GGA-PBEsol gives Cu2MgO6Zn3 [R3, No. 146] (remark: doubtful: it includes the strain energy of another functional's geometry) an E_f of -1.2 eV atom⁻¹.

PET-OMat-S (machine-learned potential) predicts that InGa2Al2N5 [Cm] (+2.4% uniaxial strain along [001]) has a cell volume per atom of 12 Å³/atom.

GGA-PBEsol predicts that a two-dimensional crystal of MoNbS4 (uniaxially strained in-plane by +3%, normal to a shortest lattice vector, remaining dimensions unchanged) has an average nearest-neighbor distance of 2.419 Å, a thickness between the outermost atoms of 3.083 Å, a shortest Mo–X distance (X in the first shell) of 2.410 Å and a distance from Mo to its farthest first-shell neighbor of 2.422 Å.

GGA-PBE predicts that HfTi2Ni3Sn3 [Imm2] (+0.8% uniaxial strain along [001]) has a cell volume per atom of 18 Å³/atom.

GGA-PBEsol gives BiCoMn [Pnma, No. 62] an E_f of 0.3 eV atom⁻¹.

rSCAN gives SiSn [P63/mmc] a calculated band gap E_g of 0.0 eV.

GGA-PBE gives CdPbTe2 [I4/mcm, No. 140] a calculated minimum direct band gap of 0.406 eV.

GGA-PBE predicts that Li4O6TaY [C2, No. 5] (uniaxial ε_[100] = +2.4%, ε_⊥ = 0) has an effective mass of electrons of 0.87 m_e.

GGA-PBE predicts that Ir6MnNi5 [P4/mmm, No. 123] has a magnetic moment of 0.1 μ_B/atom.

SevenNet-l3i5 (machine-learned potential) gives Mg4O6SnZn [P2/m, No. 10] (remark: without LO-TO splitting) a maximum zone-center phonon frequency (no LO-TO splitting) of 513 cm⁻¹.

PET-OMAD-S (machine-learned potential) predicts that N5Sc4Y [R-3m, No. 166] has a cell volume per atom of 12 Å³/atom.

GGA-PBE predicts that In2N7Sc5 [R-3m, No. 166] (+0.75% equibiaxial strain in (0001)) has a cell volume per atom of 12 Å³/atom.